Calculated properties

| Compound | Symmetry | Functional | Average DOS within approximately ±0.2 eV of the Fermi level [states/eV per atom] | Isotropic shear modulus μ (Hill approximation) [GPa] | VRH-averaged elastic modulus E [GPa] | Single-crystal elastic constant C11 [GPa] | Single-crystal elastic constant C12 [GPa] | Single-crystal elastic constant C13 [GPa] |
|---|---|---|---|---|---|---|---|---|
| Pd3In | P6_3/mmc | PBEsol | 0.817 | 43.78 | 121.1 | 227.5 | 156.1 | 125.9 |